Calculated properties

## ligand-exchange intermediate for MoO2I2(g) + AlH3(g) → MoH(O)2I(g) + AlH2I(g), singlet, with both the reactant and the product bonds
ωB97X-D3(BJ) results
molybdenum–iodine distance for the bond that the reaction cleaves: 2.80 Å
MBO(Mo–I) for the bond broken during the reaction: 0.71
aluminum–hydrogen distance for the bond that the reaction cleaves: 1.71 Å
MBO(Al–H) for the bond broken during the reaction: 0.39
molybdenum–hydrogen distance for the bond that the reaction forms: 1.81 Å
Mo–H Mayer BO (bond made in the reaction): 0.50